Computed values

According to r2SCAN meta-GGA, LaBS3 in P21/m (at 300 K) has a κ_L of 0.94 W m-1 K-1, a monoisotopic lattice thermal conductivity of 0.98 W m-1 K-1, a lattice thermal conductivity of a polycrystal with 100 nm grains of 0.87 W m-1 K-1, a phonon thermal diffusivity of 0.61 mm²/s, a ρc_v of 1.55 MJ/(m³ K) and a heat-capacity-weighted mean anharmonic linewidth relative to frequency (%) of 6.9.